Calculated properties

When interstitial Be at the threading edge (a-type) dislocation in gallium(III) nitride (GaN) (space group P6_3mc) (Burgers vector 1/3⟨11-20⟩, line along [0001], glide plane (1-100), core structure: 5/7 ring, one defect per 10.4 Å of line) is calculated with HSE06 on r²SCAN geometries (remark: not checked against measurements), the equilibrium charge state q at the dislocation core for EF = E_VBM + 51% of Eg is 0.00 e and the most stable charge state in the bulk with the Fermi level 51% of the way up the gap is 2 e.
When lattice diffusion of Sn in fcc Ir is calculated with DFT (PBEsol) (remark: the same calculation in r2SCAN missed its lab check), the relative energy of substitutional Sn, referenced to the most stable Sn state there is 0.00 eV and the energy difference between the substitutional Sn–vacancy pair on Ir sites and the most stable state of Sn there is 1.41 eV.
We ran transition-state theory on r²SCAN+rVV10 on the etch step *AlCl2 + HCl(g) → *AlCl2-Cl + H (on 1 O) (HCl splitting its H-Cl bond; once the site has reacted with 2 HCl) on bare a-Al2O3 (at a site with one Al that starts bonded to O at 1.84, O at 1.87, O at 1.90, Cl at 2.12 and Cl at 2.39 Å, 1.11 nm² cell) (remark: not checked against measurements; a barrierless path may exist; a higher saddle may lie on the way; a lower path may exist; one patch of a glass that a learned potential made) and found that its decadic logarithm of the barrier-crossing frequency per vacant site in s⁻¹ from the gas at 1 Torr and 250 °C is 2.9, its decadic logarithm of the barrier-crossing frequency per vacant site in s⁻¹ from the gas at 1 Torr and 600 °C is 2.6, its log10 of the rate constant in s⁻¹ for reaction from the adsorbed state at 25 °C is 0.7, its log10 of the rate constant in s⁻¹ for reaction from the adsorbed state at 250 °C is 5.7 and its log10 of the rate constant in s⁻¹ for reaction from the adsorbed state at 600 °C is 8.3.
When the reaction O-Si(NCO)3* + H2O → O-Si(NCO)2(OH)* + HNCO (co-reactant's ligand exchange; following O-H* + Si(NCO)4 → O-Si(NCO)3* + HNCO; the grafted Si is bonded to one O of the surface) on amorphous SiO2 with 4.1 OH per nm² (1.45 nm² cell) is calculated with rev-vdW-DF2//r²SCAN+rVV10 (remark: not checked against measurements; one patch of a glass that a learned potential made), the binding energy of the reactant to the surface (negative if bound) is -0.51 eV, the net energy change from isolated reactants to isolated products is -0.23 eV, the energy change on going from infinitely separated reactants to surface-bound products, before any desorb is -0.93 eV and the energy required to desorb the gaseous product is 0.70 eV.
When an In atom (bonded to 6 O; 2.54 Å from the defect) at interstitial H (charge +1; as a hydroxyl; nearest metals In at 2.5 Å, In at 2.6 Å, In at 2.6 Å, In at 3.0 Å and In at 3.4 Å) in amorphous In2O3 is calculated with r2SCAN meta-GGA (remark: not checked against measurements; a learned potential made the glass; without the cell's charged background, about 0.2 eV higher per unit of positive charge; with the core hole its sign may differ), the In 1s binding energy shift in the initial-state approximation, relative to the In mean in the pristine film is -0.07 eV and the initial-state In 1s core-level binding energy shift relative to the same atom in the defect-free structure is 0.18 eV.
We ran r²SCAN-D4/SMD//B3LYP-D4 on the aqueous cleavage of the Si-C bond of SiF3-C6H5 (a cluster model of a low-k film, as made or after a plasma) by F⁻ (3 further explicit waters, etchant at 1 mol/L, associative path) (remark: this method missed its lab check; no saddle was found, so a constrained structure stands in for it) and found that its free energy of the Si–F bond-forming transition state TS1 relative to the isolated reactants at 25 °C is 27.7 kJ mol⁻¹.
We ran r²SCAN on HSE06 geometries on N on O's site next to W on Hf's site in HfZrO4 (space group Pc) (polar orthorhombic phase, Hf and Zr in alternate (001) planes, charge 0, spin 1/2, on the O site with 2 Hf and 1 Zr at a mean 2.11 Å, about C1 symmetry, nucleus: Hf with 7 O at 2.02 to 2.31 Å, 3.77 Å from the atom with the most spin) and found that its site spin magnetisation (Voronoi-cell integration) is 0.004 electrons.
When the Si-O bond-breaking step in wet etching of Ga silicate by aqueous HF (cluster model SiF3-OGa(OH)2(H2O)) (with 3 extra explicit water molecules and 1 M etchant, via an associative route) is calculated with ωB97M-V/SMD//B3LYP-D4 (remark: this method missed its lab check; includes the metal's uptake of water; the metal may hold too few waters; forms with a further bridge, which can be much lower, were left out), the relative electronic energy of the pre-reactive complex (separated reactants set to zero) is -72.5 kJ mol⁻¹, the Eel(TS1, Si-F formation) − Eel(separated reactants) is -66.4 kJ mol⁻¹, the electronic energy of the first intermediate (adduct) relative to the separated reactants is -104.5 kJ mol⁻¹, the electronic energy change from the isolated reactants to transition state 2 (hydrogen transfer) is -71.8 kJ mol⁻¹, the electronic energy of the second intermediate (adduct) relative to the isolated reactants is -88.7 kJ mol⁻¹ and the electronic energy of transition state 3, where the silicon–oxygen bond forms, relative to infinitely separated reactants is -71.9 kJ mol⁻¹.
We ran r²SCAN on HSE06 geometries on Si on Hf's site next to interstitial Cu in monoclinic HfO2 (space group P21/c) (charge +2, spin 1/2, about C1 symmetry, nucleus: Si with 5 O at 1.65 to 1.84 Å and 1 Cu at 2.52 Å, part of the defect, 2.52 Å from the atom with the most spin) (remark: the isotropic part lacks core polarization) and found that its isotropic hyperfine constant a(²⁹Si) is 8.15 MHz and its A_dip(²⁹Si) (A∥ = A_iso + 2A_dip) is -0.49 MHz.
When Ti migration by the vacancy mechanism in HfB2 (space group P6/mmm) (on Hf's site, paired with a vacancy of Hf) is calculated with RPBE on r²SCAN geometries (remark: not checked against measurements; may not be converged with the cell's size), the Eb(solute–vacancy), with Eb > 0 for attraction is 0.00 eV.
When the reaction Rh(EtCp)(cod)* → Rh(cyclo[C(CHCH3)CHCHCHCH])(cod)* + H* on Rh(111) precovered with 5.7 NH per nm² (1.57 nm² cell, cod: 1,5-cyclooctadiene) is calculated with r²SCAN+rVV10//rev-vdW-DF2 (remark: the same calculation in rev-vdW-DF2 missed its lab check on clean surfaces' barriers; any barrier to entering the layer is left out; the slab's lower magnetic state isn't used), the transition-state energy relative to the gas-phase reactant is -0.27 eV.
We ran PBEsol ΔSCF on r²SCAN+rVV10 geometries on a C atom (in C11H19O2; bonded to 3 H and C; one of 6 alike) of reacted 2,2,6,6-tetramethyl-3,5-heptanedione (enol) (split into C11H19O2 (on Mo) and H (on O)) on Mo(110), with half a layer of O in threefold hollows (2×1) (coverage 0.55 per nm²) (remark: not checked against measurements; other products may be lower) and found that its core-level C 1s binding-energy shift (relative to C bonded to 3 H and C in gaseous Hthd, a mean over 6 such atoms, after adding the adsorbate-free surface's work function) is -0.42 eV.
We ran r²SCAN on HSE06 geometries on In incorporated on the Sn sublattice next to In incorporated on the Sn sublattice (In_Sn–In_Sn) in rutile stannic oxide (charge -1, spin 1/2, about Cs symmetry, nucleus: In with 6 O at 2.09 to 2.25 Å, part of the defect, 2.25 Å from the atom with the most spin) and found that its ¹¹⁵In nuclear quadrupole coupling constant is 132 MHz and its site spin magnetisation (Voronoi-cell integration) is -0.005 electrons.
We ran RPBE on S at the coincidence-lattice interface of Ru(0001) on Ti(0001) (A = 1.01 nm² per solute, coincidence lattice of 16:13 surface meshes, azimuthal rotation 13.9°, Ti strained by 2.2% and 2.2%) (remark: not checked against measurements; an idealized interface, with no sites tried inside the Ti) and found that its segregation energy at the preferred site with respect to the substitutional position in bulk Ru (negative = exothermic) is -2.66 eV.
When Ti-substituted Hf0.5Zr0.5O2 (monoclinic, P21/c) with a Ti cation fraction of 12.5% (epitaxially strained to the (111) plane of the polar phase at 0% biaxial strain, in its own lowest-energy orientation, single Hf14Zr14Ti4O64 SQS) is calculated with DFT-LDA (remark: not checked against measurements; the monoclinic phase is strongly distorted), the energy relative to the polar orthorhombic Pca2_1 film is 39.9 meV per formula unit.
When the MoCl5 adsorption complex on clean Cu(100) (0.99 intact molecules per nm²) is calculated with r²SCAN+rVV10 (remark: this method missed its lab check), the adsorbate binding energy Eb (more negative = stronger binding) is -4.44 eV.
We ran r²SCAN + T-matrix and Boltzmann transport on W in an interstitial position (W_i) in boron nitride (BN) (space group F-43m) (neutral defects, 1 × 10²⁰ cm⁻³, 300 K, RTA) (remark: this method missed its lab check) and found that its phonon frequency at 50% cumulative lattice thermal conductivity is 11 THz and its phonon mean free path Λ corresponding to a normalized cumulative thermal conductivity of 50% is 34 nm.
When an O atom (bonded to 3 Ga; 2.58 Å from the defect) at interstitial H (charge +1; as a hydroxyl; nearest metals Ga at 2.5 Å, Ga at 2.6 Å, In at 2.8 Å, Ga at 2.8 Å and In at 2.9 Å) in amorphous In-Ga-O with In:Ga = 1:5 is calculated with r2SCAN meta-GGA (remark: not checked against measurements; a learned potential made the glass; without the cell's charged background, about 0.2 eV higher per unit of positive charge; with the core hole its sign may differ), the O 1s binding energy shift in the initial-state approximation, relative to the O mean in the pristine film is 0.54 eV and the initial-state O 1s core-level binding energy shift relative to the same atom in the defect-free structure is 0.02 eV.
We ran r²SCAN on r²SCAN+rVV10 geometries on the reaction W-O + H2 → W-H + H-O of one molecule with one W-O bond in a-WO3 (at a typical W–O–W linkage of 112°, breaking bond 1.83 Å, target W bonded to 6 O, leaving O to 2 W) (remark: barely checked against measurements; a learned potential made the glass; its cells are open ones, with large voids; probably about 0.2 eV too low, to judge by coupled cluster on molecules; the search is unsure in glasses with a metal; reducing the cations instead may be far more favourable; the attacked bond doesn't fully break) and found that its ΔE‡ (relative to the separated gas molecule and glass) is 1.72 eV and its barrier to reaction from the molecule's energetically most favourable state beside the bond is 1.74 eV.
We ran BEEF-vdW on rescaled rev-vdW-DF2 geometries on substitutional Ag at the Ti site 0.6 Å below the Si/Ti-terminated C54-TiSi2(131) surface (crystal axes a, b, c in order of increasing length) (remark: the same calculation in rev-vdW-DF2 missed its lab check on pure metals) and found that its substitutional energy of Ag at the Ti site (μ_Ag and μ_Ti from the pure solids) is 2.30 eV and its ΔE_seg (this site minus the equivalent site at 4.6 Å depth) is -0.91 eV.
When the gas-phase dissociative electron attachment e⁻ + NbF5(NHMe2) → NbF5⁻ + HNMe2 is calculated with ωB97M-V//ωB97X-D3(BJ) (remark: not checked against measurements), the thermochemical threshold Eth(0 K) is -0.56 eV.
When the band of the C-O stretch of O bonded to C and Ru (the higher in wavenumber of 2 such; one mode per cell) at the reacting site after the step Cu(acac)2 → Cu(acac)* + acac* on bare ruthenium (0001) substrate (cell covering 1.0 square nanometres) is calculated with r²SCAN+rVV10 (remark: not checked against measurements; the product may have lower forms), the infrared intensity I⊥ (per cell, field perpendicular to the surface plane) is 0.9 km/mol.
When tetragonal (P42/nmc) ZrO2 co-doped with 6.25 at.% Ba and 12.5 at.% Nb (cation basis) (zero stress, one Zr26Nb4Ba2O64 special quasirandom structure (SQS)) is calculated with r2SCAN meta-GGA (remark: the same calculation in r2SCAN+rVV10 missed its lab check; the tetragonal cell is distorted, and is tetragonal only on average), the ΔE relative to the polar Pca2_1 phase is -11.6 meV per formula unit.
We ran r²SCAN molecular dynamics on one impact of a neutral 25 eV H atom on monolayer of WSe2 (incident along the normal, aimed at a point 0.1 Å from the highest W atom, on a line that passes 1.84 Å from Se at the top and 1.87 Å from Se at the top, slab at 0 K, depths below the host's highest atom, negative above it) (remark: one trajectory, not a mean) and found that its potential energy change ΔV at 51.7 fs along the trajectory is 0.31 eV.